Q: What does scalar-relativistic MP2 give for the magnesium–molybdenum neutral-atom pair in isolation (head-on approach along the lowest potential curve found, at the stated c.m. energy) (remark: not checked against measurements)?
A: The distance of closest approach (at 1 eV) is 2.207 Å, the distance of closest approach (at 30 eV) is 1.293 Å, the distance of closest approach (at 100 eV) is 0.992 Å, the distance of closest approach (at 1000 eV) is 0.501 Å and the distance of closest approach (at 3000 eV) is 0.3298 Å.

Q: What does scalar-relativistic LDA give for the cobalt–iodine neutral-atom pair in isolation (head-on approach along the lowest potential curve found, at the stated c.m. energy) (remark: not checked against measurements)?
A: The distance of closest approach (at 1 eV) is 1.748 Å, the distance of closest approach (at 3 eV) is 1.682 Å, the distance of closest approach (at 10 eV) is 1.537 Å, the distance of closest approach (at 30 eV) is 1.342 Å, the distance of closest approach (at 100 eV) is 1.087 Å and the distance of closest approach (at 300 eV) is 0.862 Å.

Q: What does scalar-relativistic CCSD(T) give for the niobium–tellurium neutral-atom pair in isolation (head-on approach along the lowest potential curve found, at the stated c.m. energy) (remark: not checked against measurements)?
A: The distance of closest approach (at 1 eV) is 1.957 Å, the distance of closest approach (at 3 eV) is 1.893 Å, the distance of closest approach (at 10 eV) is 1.746 Å, the distance of closest approach (at 30 eV) is 1.533 Å, the distance of closest approach (at 100 eV) is 1.236 Å and the distance of closest approach (at 300 eV) is 0.960 Å.

Q: What does scalar-relativistic LDA give for the technetium–tungsten neutral-atom pair in isolation (head-on approach along the lowest potential curve found, at the stated c.m. energy) (remark: not checked against measurements)?
A: The distance of closest approach (at 300 eV) is 0.935 Å, the distance of closest approach (at 1000 eV) is 0.712 Å and the distance of closest approach (at 3000 eV) is 0.525 Å.

Q: What does scalar-relativistic LDA give for the lithium–indium neutral-atom pair in isolation (head-on approach along the lowest potential curve found, at the stated c.m. energy) (remark: not checked against measurements)?
A: The distance of closest approach (at 1000 eV) is 0.3297 Å and the distance of closest approach (at 3000 eV) is 0.1974 Å.

Task: estimate the scalar-relativistic MP2 result for an isolated pair of neutral F and W atoms (lowest electronic state found, head-on collision, by centre-of-mass energy) (remark: not checked against measurements).
Answer: distance of closest approach (at 300 eV) 0.692 Å, distance of closest approach (at 1000 eV) 0.4941 Å and distance of closest approach (at 3000 eV) 0.338 Å

Task: estimate the scalar-relativistic PBE0 result for the hydrogen–phosphorus neutral-atom pair in isolation (head-on approach along the lowest potential curve found, at the stated c.m. energy) (remark: not checked against measurements).
Answer: distance of closest approach (at 1 eV) 0.992 Å, distance of closest approach (at 3 eV) 0.931 Å, distance of closest approach (at 10 eV) 0.802 Å, distance of closest approach (at 30 eV) 0.628 Å, distance of closest approach (at 100 eV) 0.4012 Å and distance of closest approach (at 300 eV) 0.228 Å

Q: What does scalar-relativistic CCSD(T) give for the gallium–iridium neutral-atom pair in isolation (head-on approach along the lowest potential curve found, at the stated c.m. energy) (remark: not checked against measurements; lacks spin-orbit coupling, which matters here)?
A: The distance of closest approach (at 1 eV) is 1.789 Å, the distance of closest approach (at 3 eV) is 1.718 Å, the distance of closest approach (at 10 eV) is 1.571 Å, the distance of closest approach (at 30 eV) is 1.374 Å and the distance of closest approach (at 100 eV) is 1.123 Å.